DFT results

HSE06 gives PbSbAsO6 (P-31c) (remark: doubtful: it includes the strain energy of another functional's geometry) an energy of mixing from PbAs2O6 and PbSb2O6 in the P-31m structure of 12.95 meV/atom.